{"formula": "Ge₃Si₇", "sg": "No. 5", "case": "tin replacing germanium (SnGe) (site 1 of 2), on 1 of 9 sublattice sites", "xc": "DFT-PBE", "substitutional energy [eV]": 0.46}
{"formula": "Si₆CGe₅", "sg": "No. 25", "case": "antimony replacing silicon (SbSi) (site 2 of 4), on 1 of 12 sublattice sites", "xc": "DFT-PBE", "remark": "doubtful", "substitutional energy [eV]": 0.09}
{"formula": "cubic Laves phase NbCr₂", "case": "manganese replacing chromium (MnCr), on 1 of 16 sublattice sites", "xc": "DFT-PBE", "substitutional energy [eV]": -0.15}
{"formula": "YRh₃B", "sg": "No. 166", "case": "zirconium replacing yttrium (ZrY), on 1 of 7 sublattice sites", "xc": "LAK", "remark": "doubtful: it includes the strain energy of another functional's geometry", "substitutional energy [eV]": -0.04}
{"formula": "LaBiO₃", "sg": "No. 161", "case": "tin replacing bismuth (SnBi), on 1 of 6 sublattice sites", "xc": "DFT-PBE", "remark": "doubtful: it includes the strain energy of another functional's geometry", "substitutional energy [eV]": 0.33}
{"formula": "GaP", "sg": "P3m1", "case": "Zn substituting for Ga, 1 in 18", "xc": "DFT-PBEsol", "remark": "doubtful", "substitutional energy [eV]": 0.81}
{"formula": "AcH₂ (actinium dihydride)", "sg": "No. 225", "case": "nitrogen replacing hydrogen (NH), on 1 of 32 sublattice sites", "xc": "DFT-PBEsol", "substitutional energy [eV]": -0.84}
{"formula": "Ru₂CoNiAl₄", "sg": "No. 166", "case": "molybdenum replacing ruthenium (MoRu), on 1 of 8 sublattice sites", "xc": "DFT-PBE", "remark": "doubtful: it includes the strain energy of another functional's geometry", "substitutional energy [eV]": 2.23}
{"formula": "Zr₂S₃Se", "sg": "No. 156", "case": "antimony replacing sulfur (SbS) (site 1 of 3), on 1 of 12 sublattice sites", "xc": "PET-OMat-S+D3(BJ) (machine-learned potential)", "substitutional energy [eV]": 3.00}
{"formula": "Al₄P₃Sb", "sg": "No. 1", "case": "sulfur replacing phosphorus (SP) (site 2 of 3), on 1 of 12 sublattice sites", "xc": "SevenNet-0 (machine-learned potential)", "substitutional energy [eV]": -0.46}
{"formula": "Sb₂S₃ (antimony trisulfide)", "sg": "No. 166", "case": "arsenic replacing sulfur (AsS) (6-fold site), -0.5% (0001) epitaxial strain, dopant fraction 1/21", "xc": "PBE+D3", "substitutional energy [eV]": 1.21}
{"formula": "HfZrC", "sg": "No. 31", "case": "titanium replacing hafnium (TiHf), on 1 of 8 sublattice sites", "xc": "DFT (LDA)", "substitutional energy [eV]": 0.17}
{"formula": "HfZr3N4", "sg": "Pm-3m", "case": "C substituting for N (next to 6 Zr), 1 in 16", "xc": "MACE-MPA-0 (machine-learned potential)", "substitutional energy [eV]": 1.26}
{"formula": "hexagonal ReB2", "sg": "P63/mmc", "case": "Ga substituting for B, 1 in 16", "xc": "DFT-r2SCAN", "remark": "doubtful", "substitutional energy [eV]": 3.44}
{"formula": "La2Ti2O7", "sg": "Cmc21", "case": "In substituting for Ti (site 2 of 2), 1 in 8", "xc": "DFT (LDA)", "remark": "doubtful: it includes the strain energy of another functional's geometry", "substitutional energy [eV]": 7.49}
{"formula": "α-germanium nitride", "case": "sulfur replacing nitrogen (SN) (site 3 of 4), on 1 of 16 sublattice sites", "xc": "DFT-PBEsol", "substitutional energy [eV]": 2.45}
{"formula": "SnReS₃Se", "sg": "No. 156", "case": "tantalum replacing tin (TaSn), on 1 of 4 sublattice sites", "xc": "PBE+D3(BJ)", "substitutional energy [eV]": -2.31}
{"formula": "CuAl7", "sg": "C2/m", "case": "Si substituting for Al (site 1 of 4), 1 in 21", "xc": "DFT-PBEsol", "substitutional energy [eV]": 0.22}
{"formula": "PbS (lead sulfide)", "sg": "No. 139", "case": "phosphorus replacing sulfur (PS), -0.5% (001) epitaxial strain, dopant fraction 1/16", "xc": "MACE-MPA-0 (machine-learned potential)", "substitutional energy [eV]": 1.64}
{"formula": "ZrPtS₂Se₂", "sg": "No. 156", "case": "bromine replacing sulfur (BrS) (next to 3 Zr), on 1 of 8 sublattice sites", "xc": "rev-vdW-DF2", "substitutional energy [eV]": 0.16}
{"formula": "zinc-blende CdSe", "sg": "F-43m", "case": "Zn substituting for Cd, 1 in 16", "xc": "DFT-PBEsol", "substitutional energy [eV]": -0.14}
{"formula": "CsCl-type ruthenium monosilicide", "sg": "No. 221", "case": "arsenic replacing silicon (AsSi), on 1 of 16 sublattice sites", "xc": "DFT-PBEsol", "substitutional energy [eV]": 1.67}
{"formula": "InGaAlN₃", "sg": "No. 8", "case": "germanium replacing indium (GeIn) (site 1 of 2), on 1 of 6 sublattice sites", "xc": "PBE+D2", "remark": "doubtful: it includes the strain energy of another functional's geometry", "substitutional energy [eV]": 0.28}
{"formula": "fcc ruthenium", "case": "substitutional nickel impurity (NiRu), on 1 of 27 sublattice sites", "xc": "DFT-PBE", "remark": "doubtful: it includes the strain energy of another functional's geometry", "substitutional energy [eV]": 0.15}
{"formula": "Cu₂NiSnSe₄ (CNTSe)", "sg": "No. 82", "case": "bismuth replacing tin (BiSn), on 1 of 4 sublattice sites", "xc": "PET-OMat-S (machine-learned potential)", "substitutional energy [eV]": 0.66}
{"formula": "In3Ga2AlAs6", "sg": "P3m1", "case": "Te substituting for As (site 6 of 6), 1 in 18", "xc": "optB88-vdW", "remark": "doubtful: it includes the strain energy of another functional's geometry", "substitutional energy [eV]": 0.52}
{"formula": "Si₄GeC₃", "sg": "No. 215", "case": "nitrogen replacing germanium (NGe), on 1 of 4 sublattice sites", "xc": "DFT-PBEsol", "remark": "doubtful: it includes the strain energy of another functional's geometry", "substitutional energy [eV]": -4.95}
{"formula": "SnSi₃", "sg": "No. 156", "case": "aluminum replacing tin (AlSn), on 1 of 9 sublattice sites", "xc": "r²SCAN+rVV10", "remark": "doubtful: it includes the strain energy of another functional's geometry", "substitutional energy [eV]": -0.22}
{"formula": "GeSSe", "sg": "P3m1", "case": "N substituting for S, 1 in 9", "xc": "PET-MAD-S 1.6+D3(BJ) (machine-learned potential)", "substitutional energy [eV]": 2.41}
{"formula": "MoSeTe", "sg": "P-6m2", "case": "As substituting for Se, 1 in 8", "xc": "rev-vdW-DF2", "substitutional energy [eV]": 1.15}
{"formula": "HfZrS₂Se₂", "sg": "No. 164", "case": "arsenic replacing sulfur (AsS), on 1 of 8 sublattice sites", "xc": "PBE+D3(BJ)", "remark": "doubtful", "substitutional energy [eV]": 2.60}
{"formula": "Ta₂O₅ (tantalum pentoxide)", "sg": "No. 65", "case": "chlorine replacing oxygen (ClO) (site 3 of 3), on 1 of 20 sublattice sites", "xc": "MACE-MPA-0 (machine-learned potential)", "substitutional energy [eV]": 2.74}